The (311) surface of Cr (Im-3m) (slab thickness = 8.9 Å) was studied in HLE17, where its DOS near E_F (about ±0.2 eV) equals 1.059 states/eV per atom.

HfNi8 (I4/mmm) was studied in GGA-PBEsol, where its DOS near E_F (about ±0.2 eV) equals 1.316 states/eV per atom, its spin polarization near E_F equals -46.56 %, its Hill shear modulus equals 88.22 GPa, its E_Hill equals 232.7 GPa, its elastic stiffness c11 equals 354.3 GPa and its elastic stiffness c12 equals 109.8 GPa.

Within r²SCAN, the (101) surface of Ca₅Ag₄Zn (P4/mmm) (slab thickness = 14.3 Å) is found to have a DOS near E_F (about ±0.2 eV) of 0.656 states/eV per atom.

The (010) surface of MgRh2Zn3 (P21/m) (8.1 Å film) was studied in r²SCAN, where its DOS near E_F (about ±0.2 eV) equals 0.446 states/eV per atom.

V5S4 (I4/m) was studied in GGA-PBEsol, where its DOS near E_F (about ±0.2 eV) equals 0.617 states/eV per atom.

Within LDA, IrRh (Pmmn) is found to have a DOS near E_F (about ±0.2 eV) of 1.099 states/eV per atom.

HfTiN₂ (I4₁/amd) was studied in r²SCAN, where its DOS near E_F (about ±0.2 eV) equals 0.373 states/eV per atom.

Within r2SCAN-L, SrLaAgIn (F-43m) is found to have a DOS near E_F (about ±0.2 eV) of 0.755 states/eV per atom and an average band velocity magnitude at E_F of 3.915 10⁵ m/s.

Within GGA-PBEsol, the (100) surface of Hf₈Si (I4/mmm) (slab thickness = 9.3 Å) is found to have a DOS near E_F (about ±0.2 eV) of 1.017 states/eV per atom.

The (10-10) surface of Pt₇Au₂ (P-31m) (slab thickness = 8.4 Å) was studied in GGA-PBEsol, where its DOS near E_F (about ±0.2 eV) equals 1.590 states/eV per atom.

A (110) surface slab of AuZn₂Ga (~7 Å thick, outermost Au replaced by Hf) was studied in LDA, where its DOS near E_F (about ±0.2 eV) equals 0.527 states/eV per atom.

Within LDA, NiCu₂Sn₄ (R-3m) is found to have a DOS near E_F (about ±0.2 eV) of 0.400 states/eV per atom.